HSE06 + a hydrogenic model with r²SCAN's band mass predicts that interstitial K in 3R-MoS2 in R3m (remark: a lower state may be missing; this method missed its lab check) has a (+1/0) level relative to the valence band maximum of 1.22 eV and a (+1/0) level's depth below the conduction band minimum of 0.08 eV.
r²SCAN with HSE06 band edges gives P on La's site in cubic La2O3 in Ia-3 (on the 8a site with 6 O neighbours at a mean 2.45 Å) (remark: r2SCAN misplaces the host's 4f levels; the host's gap may be too narrow) a (+2/0) level relative to the valence band maximum of 3.28 eV and a (+2/0) level's depth below the conduction band minimum of 1.64 eV.
HISS predicts that Ga on Ti's site in rutile TiO2 in P42/mnm (net spin 2 μB at charge +1 and 1 μB at charge 0) (remark: depends on the cell's size; the host itself traps this carrier about as well; this method missed its lab check) has a (+1/0) level relative to the valence band maximum of 0.81 eV and a (+1/0) level's depth below the conduction band minimum of 3.34 eV.
DD-r²SCAN predicts that S_O–F_O in alpha-quartz SiO2 in No. 154 (N↑ − N↓ equivalent to 1 μB at q = 0 and 0 μB at q = -1, higher-lying local minimum at q = 0) (remark: it has rearranged away from the named sites; one charge is never the lowest (negative U)) has a (0/-1) level relative to the valence band maximum of 6.25 eV and a (0/-1) level's depth below the conduction band minimum of 4.33 eV.
HSE06 predicts that V_N–Hf_Si in β-Si3N4 in No. 176 (nitrogen site having 3 silicon neighbours, mean distance 1.73 Å, excess of spin-up over spin-down worth 0 μB at charge +1 and 1 μB at charge 0) has a (+1/0) level relative to the valence band maximum of 2.15 eV and a (+1/0) level's depth below the conduction band minimum of 3.62 eV.
r2SCAN gives F_i–Sn_Si in Si (N↑ − N↓ equivalent to 0 μB at q = +1 and 1 μB at q = 0, higher-lying local minimum at q = +1) (remark: it has rearranged away from the named sites; one charge is never the lowest (negative U); the pair isn't bound at some charges; this method missed its lab check) a (+1/0) level relative to the valence band maximum of 0.70 eV and a (+1/0) level's depth below the conduction band minimum of 0.08 eV.
r2SCAN gives Ge on Si's site next to a vacancy of C in 4H-SiC in P63mc (on the hexagonal site of Si and the quasi-cubic site of C, net spin 0 μB at charge 0 and 1 μB at charge -1, in a metastable form at charge -1) (remark: this method missed its lab check) a (0/-1) level relative to the valence band maximum of 2.20 eV and a (0/-1) level's depth below the conduction band minimum of 0.41 eV.
HSE06 predicts that vanadium at the silicon position in sinoite (Si2N2O) (M_tot = 0 μ_B at q = +1, M_tot = 1 μ_B at q = 0) has a (+1/0) level relative to the valence band maximum of 1.61 eV and a (+1/0) level's depth below the conduction band minimum of 4.98 eV.
DD-r²SCAN gives H_i–N_O in bixbyite In2O3 (N↑ − N↓ equivalent to 1 μB at q = +3 and 0 μB at q = +2, higher-lying local minimum at q = +3) (remark: it has rearranged away from the named sites; one charge is never the lowest (negative U); the pair isn't bound at some charges) a (+3/+2) level relative to the valence band maximum of 1.08 eV and a (+3/+2) level's depth below the conduction band minimum of 2.44 eV.
r²SCAN with HSE06 band edges + a polaron self-interaction correction gives Li_Zn in Zn4SeS3 in No. 215 (atomically ordered alloy) (remark: may be too deep; the host's gap may be too narrow; this method missed its lab check) a (0/-1) level relative to the valence band maximum of 0.36 eV and a (0/-1) level's depth below the conduction band minimum of 2.67 eV.
HISS predicts that N_O in cuprite Cu2O (M_tot = 2 μ_B at q = +1, M_tot = 1 μ_B at q = 0) (remark: this method missed its lab check) has a (+1/0) level relative to the valence band maximum of 0.06 eV and a (+1/0) level's depth below the conduction band minimum of 2.80 eV.
r2SCAN gives Y on Al's site next to a vacancy of O in alpha-Al2O3 in R-3c (net spin 1 μB at charge +3 and 0 μB at charge +2) (remark: one charge would lose its carrier to a band; this method missed its lab check) a (+3/+2) level relative to the valence band maximum of -0.38 eV and a (+3/+2) level's depth below the conduction band minimum of 7.53 eV.